r2SCAN run on Ti5Ga3O(0001) surface in P63/mcm finished: surface energy = 1.86 J/m2
r²SCAN+D4 run on GeAs4Te7 in P-3m1, (10-14) surface finished: surface energy = 0.33 J/m2
r2SCAN run on ZrFe3Ge2(210) surface in P21/m finished: surface energy = 1.53 J/m2
r²SCAN+rVV10 run on GdZnGa3(221) surface in Pm-3m finished: surface energy = 1.03 J/m2
r2SCAN run on Tl2GeS3 in P-1, (100) surface finished: surface energy = 0.09 J/m2
r2SCAN run on NiTi2O5(110) surface in Cmcm finished: surface energy = 0.78 J/m2
r2SCAN run on Mg2ZrSn(001) surface in P4/mmm finished: surface energy = 1.09 J/m2
r2SCAN run on BaCo2N2(001) surface in I4/mcm finished: surface energy = 0.79 J/m2
r2SCAN run on Tl3AsSe4 in Pnma, (010) surface finished: surface energy = 0.13 J/m2
r2SCAN run on SrAl2As2O7(10-14) surface in R32 finished: surface energy = 0.95 J/m2
r2SCAN run on Zr7Te(100) surface in Fm-3m finished: surface energy = 1.46 J/m2
r2SCAN run on LiSrCd4(20-23) surface in P6/mmm finished: surface energy = 0.65 J/m2
r2SCAN run on Sc3GeSe2(105) surface in Immm finished: surface energy = 0.74 J/m2
r2SCAN run on body-centered cubic Ta(110) surface finished: surface energy = 2.57 J/m2; vs experiment: Ta (Im-3m): mean surface energy = 2.5 J/m² (solid-vapor, at the melting point)
r²SCAN+rVV10 run on AgCuHgGeTe4 in I-4, (213) surface finished: surface energy = 0.46 J/m2
r2SCAN run on Ba2CuSn3 in Fmmm, (111) surface finished: surface energy = 0.56 J/m2
r2SCAN run on SrAlTaO5(10-2) surface in C2/c finished: surface energy = 1.19 J/m2
r2SCAN run on purple bronze TlMo6O17(0001) surface finished: surface energy = 0.21 J/m2
r2SCAN run on Ti2Ge3(021) surface in Cmce finished: surface energy = 1.44 J/m2
r2SCAN run on Sr4IrO6(11-20) surface in R-3c finished: surface energy = 0.90 J/m2
r²SCAN+rVV10 run on LaAl(310) surface in Cmcm finished: surface energy = 1.23 J/m2
r2SCAN run on ScNbSi(001) surface in P4/nmm finished: surface energy = 1.17 J/m2
r2SCAN run on Sr2PtGa(0001) surface in R3m finished: surface energy = 0.25 J/m2
r²SCAN+rVV10 run on ZnSnSb2 in I-42d, (114) surface (remark: may be polar) finished: surface energy = 0.72 J/m2
r2SCAN run on Ag2BeGeS4(121) surface in I-4 finished: surface energy = 0.51 J/m2
r2SCAN run on Ti2NbHg(001) surface in P4/mmm finished: surface energy = 1.48 J/m2
r2SCAN run on Sr2(CN2)F2 in P-3m1, (01-13) surface finished: surface energy = 0.55 J/m2
r2SCAN run on NaInSn2(010) surface in P212121 finished: surface energy = 0.52 J/m2
r²SCAN+rVV10 run on MgCdSeS(10-10) surface in P3m1 finished: surface energy = 0.54 J/m2
r2SCAN run on Ga2AlAs3(101) surface in I-4m2 (remark: may be polar) finished: surface energy = 1.04 J/m2
r²SCAN+rVV10 run on Bi2ScS4Br in Pnma, (001) surface finished: surface energy = 0.18 J/m2
r2SCAN run on Dy2Cr2Fe12Al3(02-21) surface in R-3m finished: surface energy = 1.87 J/m2